Ac₂GeF₂ (P3̄m1, No. 164); r2SCAN; crystallographic density Dx 7.44 g/cm^3; energy relative to the most stable decomposition products 86 meV/atom; cohesive energy (E_coh) 5.29 eV per atom
DyRh₂Bi (Fm3̄m, No. 225); r2SCAN (remark: 4f moments left out); net spin moment 0.0 Bohr magnetons per atom
Li2HgBr4 (Pmn21); r2SCAN+rVV10 (remark: without LO-TO splitting); highest phonon wavenumber at q = 0 (without LO–TO splitting) 352 cm⁻¹
LiGe₂P₂ (R3̄m, No. 166); PBEsol; Allen–Dynes logarithmic average frequency 10.2 meV; London penetration depth λL in the clean limit 68 nm; coherence length ξ of the defect-free superconductor 424 nm; superconducting gap anisotropy on the Fermi surface 45 %; twice the first moment of the Eliashberg function α²F(ω) 171 meV²
rutile titania; PBEsol; optical permittivity ε_opt 7.88; frequency of the lowest Γ-point optical mode 60 cm⁻¹; top of the phonon spectrum at Γ with the LO–TO correction applied 795 cm⁻¹; maximum principal value of the titanium Born effective charge tensor 7.67 e; greatest of the three principal refractive indices 2.97 [measured: electronic permittivity = 7.37 (rutile, weighted mean over directions)]
ordered Sr₀.₅Ca₀.₅PbS₂ (P4/nmm, No. 129); r2SCAN; cell volume per atom 26 Å³/atom
RbScI₃ (P6₃/mmc, No. 194); r2SCAN+rVV10; formation energy from the elements -1.5 eV per atom
KHTe (R3m, No. 160); r2SCAN+rVV10; crystallographic density Dx 3.10 g/cm^3; energy relative to the most stable decomposition products 53 meV/atom; cohesive energy (E_coh) 2.55 eV per atom
Na5In2S2 (Cmcm); r2SCAN+rVV10; crystallographic density Dx 3.18 g/cm^3; energy relative to the most stable decomposition products 36 meV/atom; cohesive energy (E_coh) 2.79 eV per atom; D(EF) 0.09 per eV per atom
CdHfN₂ (R3̄m, No. 166); r2SCAN; crystallographic density Dx 10.45 g/cm^3; energy relative to the most stable decomposition products 141 meV/atom; cohesive energy (E_coh) 5.21 eV per atom
Ni₄PtGaAs (P4/mmm, No. 123); linear response in PBEsol; electron-phonon coupling constant λ 0.10
ThTe (Pm-3m); PBEsol; crystallographic density Dx 10.88 g/cm^3; D(EF) 0.47 per eV per atom [measured: density = 10.61 g/cm³ (CsCl type, X-ray density)]